Calculated properties

a mean-field microkinetic model on rev-vdW-DF2 (worse than guessing on published processes) gives thermal ALD of Al3Sc on Al/Sc-terminated Al3Sc(111) from Sc(Me-amd)Cp2, then Al(CH3)3, then H2 (doses: 10 Pa for 2 s then 100 Pa for 10 s then 100 Pa for 10 s, with 5 s purges, Me-amd: N,N'-dimethylacetamidinate) (remark: this model missed its lab check; the model has no sink for the precursor's carbon, so any that stays limits growth; saturation is unsure, as dense layers rebuild the surface; the cycles deposit an excess of the co-reactant's metal, with solid AlN favoured; the co-reactant alone keeps depositing its own metal) a net Sc growth per cycle (400 °C) of 0.00 atoms/nm².
a mean-field microkinetic model on RPBE//rev-vdW-DF2 (worse than guessing on published processes) predicts that thermal ALD of ScSi on Sc/Si-terminated ScSi(010) (axes c < a < b) from Sc(MeCp)3, then SiH3CH3 (doses: 10 Pa for 2 s then 100 Pa for 10 s, with 5 s purges) (remark: this model missed its lab check; the model has no silicide that is richer in Si; growth from the precursor alone may be false; the precursor already loosens a ligand as it lands; the model has no sink for the precursor's carbon, so any that stays limits growth; no growth of ScSi; that may be false, as this functional puts deposition too far uphill) has a net Sc growth per cycle (200 °C) of 0.00 atoms/nm², a net Sc growth per cycle (300 °C) of 0.00 atoms/nm² and a net Sc growth per cycle (400 °C) of 0.00 atoms/nm².